Computed values

RhPt3 (space group I4/mmm), Au substituting for Rh, 1 in 8 / DFT (PBEsol) / mean density of states in a window of roughly ±0.4 eV centred on EF 1.556 states/eV per atom
intermetallic Hf₃Au₅ (space group P4/mmm) / DFT (r2SCAN) / mean density of states in a window of roughly ±0.4 eV centred on EF 0.486 states/eV per atom
Zr₂NiGeSi (space group C2/m) / AM05 / mean density of states in a window of roughly ±0.4 eV centred on EF 0.552 states/eV per atom
yttrium scandium zirconium antimonide (YSc₂ZrSb₂) (space group I4mm), W on the Zr site, site fraction 1/5 / DFT (PBEsol) / mean density of states in a window of roughly ±0.4 eV centred on EF 1.003 states/eV per atom
NaCl-type InTe, Cu on the In site, site fraction 1/16 / hybrid DFT (HSE06) / mean density of states in a window of roughly ±0.4 eV centred on EF 0.357 states/eV per atom
Sr2AuZn3 (space group Fmmm), Cd substituting for Zn (site 2 of 2), 1 in 18 / DFT (r2SCAN) / mean density of states in a window of roughly ±0.4 eV centred on EF 0.592 states/eV per atom
Sc₈As₃Te₄S (space group R3̄m), neutral As-on-Sc antisite (next to 2 As, 1 S and 3 Te), 32 atoms/cell / DFT (r2SCAN) / mean density of states in a window of roughly ±0.4 eV centred on EF 0.428 states/eV per atom
BaRhAl6 (space group P4/mmm), Tl substituting for Al (next to 5 Al), 1 in 24 / DFT (r2SCAN) / mean density of states in a window of roughly ±0.4 eV centred on EF 0.358 states/eV per atom
Hf2Ti3Rh (space group R-3m), neutral Rh vacancy, 24-atom cell / DFT (PBEsol) / mean density of states in a window of roughly ±0.4 eV centred on EF 1.314 states/eV per atom
palladium phosphide (Pd₂P) (space group P31m) / rMS-RPBEl / mean density of states in a window of roughly ±0.4 eV centred on EF 0.508 states/eV per atom
Mo4Co4GeSi3 (space group C2), Al substituting for Si (site 1 of 2), 1 in 9 / hybrid DFT (HSE06) / mean density of states in a window of roughly ±0.4 eV centred on EF 0.387 states/eV per atom
Ag2V3S6Te (space group P-62m), N substituting for S (4-fold site), 16.7% N / AM05 / mean density of states in a window of roughly ±0.4 eV centred on EF 0.507 states/eV per atom
Ba2CuO3 (space group Immm), Hf substituting for Cu, 1 in 5 / rev-vdW-DF2 / mean density of states in a window of roughly ±0.4 eV centred on EF 0.105 states/eV per atom
titanium iridium cobalt silicide (TiIrCoSi) (space group F4̄3m), Mg on the Ti site, 25% Mg substitution / DFT (PBEsol) (remark: not the ground state) / mean density of states in a window of roughly ±0.4 eV centred on EF 0.470 states/eV per atom / degree of spin polarisation around EF 20.59 % / net spin magnetisation per cell 5.994 μ_B / maximum local spin moment 1.177 μ_B
niobium nitride (Nb₄N₅) (space group I4/m) / optB86b-vdW / mean density of states in a window of roughly ±0.4 eV centred on EF 0.244 states/eV per atom
Ge₃Bi₂Te₆ (space group P1), Sb on the Ge site (site 3 of 3), site fraction 1/9 / rVV10 (remark: doubtful) / mean density of states in a window of roughly ±0.4 eV centred on EF 0.414 states/eV per atom
IrRh (space group P4/mmm) / DFT (r2SCAN) / mean density of states in a window of roughly ±0.4 eV centred on EF 1.134 states/eV per atom
intermetallic MgRh₄ZnGa₂ (space group P4/mmm), Hg on the Zn site, site fraction 1/4 / HISS / mean density of states in a window of roughly ±0.4 eV centred on EF 0.222 states/eV per atom
intermetallic YNb₂Pd₉ (space group I4/mmm), Co on the Pd site (site 1 of 4), site fraction 1/18 / DFT (r2SCAN) / mean density of states in a window of roughly ±0.4 eV centred on EF 0.438 states/eV per atom / degree of spin polarisation around EF -11.00 % / net spin magnetisation per cell 1.728 μ_B / maximum local spin moment 1.887 μ_B
titanium aluminum nitride (Ti₆Al₂N) (space group P3̄m1), Ge on the Al site, site fraction 1/6 / optB88-vdW / mean density of states in a window of roughly ±0.4 eV centred on EF 1.020 states/eV per atom
vanadium niobium tantalum carbide (VNb₂TaC₄) (space group R3̄m), Ge on the C site (next to 3 Nb and 3 Ta), site fraction 1/16 / r²SCAN+SOC / mean density of states in a window of roughly ±0.4 eV centred on EF 0.399 states/eV per atom
hafnium zirconium molybdenum nitride (HfZr₄MoN₆) (space group P3m1), O on the N site (site 4 of 6), site fraction 1/24 / DFT (PBEsol) / mean density of states in a window of roughly ±0.4 eV centred on EF 0.412 states/eV per atom
strontium tantalum niobium oxide (Sr₂TaNbO₆) (space group P4/mmm), neutral Nb-on-Ta antisite, 40 atoms/cell / MS2 / mean density of states in a window of roughly ±0.4 eV centred on EF 0.248 states/eV per atom
intermetallic MgIr₄Zn₂Ga (space group P4/mmm) / GAM / mean density of states in a window of roughly ±0.4 eV centred on EF 0.612 states/eV per atom